DFT results

Compound; Space group; Functional; Result
Cs5AuO2Te; P4/mmm; OFR2; electron effective mass 1.01 m_e
Sr2LaFeRu2O9; P-3m1; vdW-DF-C09; "average DOS within approximately ±0.4 eV of the Fermi level 0.390 states/eV per atom; spin polarization near the Fermi level 2.08 %; largest atomic spin magnetic moment 3.653 μ_B"
Mg2Hg2SeTe3; P-4m2; r2SCANh; calculated minimum direct band gap 1.365 eV
Pd6Ge2Si; P-62m; DFT-PBEsol; "elastic stiffness constant C33 197.7 GPa; elastic stiffness constant C44 92.84 GPa; Poisson's ratio (Hill) 0.367; polycrystalline P-wave velocity 5.008 km/s; vt (polycrystal) 2.295 km/s; Debye temperature from elastic constants 316.4 K"